formula & symmetry & system & functional & thermopower at 300 K for a doping level of 1e+18 cm⁻³ [uV/K] & thermopower at 300 K for a doping level of 1e+19 cm⁻³ [uV/K] & thermopower at 300 K for a doping level of 1e+20 cm⁻³ [uV/K] & thermopower at 300 K for a doping level of 1e+21 cm⁻³ [uV/K] \\
\hline
Sr$_5$CaSe$_6$ & C2/m & hole-type charge carriers & HSE06 + spin-orbit coupling & 494 & 299 & 126 & 36 \\